Computed values

We ran DFT (LDA) on Hg4RhNi (I4/mmm) and found that its calculated energy gap is 0.00 eV.
When ordered Al0.4In0.2Ga0.4As (Cm) (+2.4% biaxial strain in the (010) plane, other dimensions held) is calculated with DD-PBE0, the calculated energy gap is 0.76 eV.
When CsRbCaCl2Br2 (I4mm) is calculated with mBEEF, the calculated energy gap is 5.47 eV.
We ran PBE0+SOC on BiGaF6 (R-3) (+1% biaxial strain in the (11-20) plane) (remark: doubtful: the k-points may have missed a band edge, or a crossing of bands) and found that its calculated energy gap is 6.27 eV.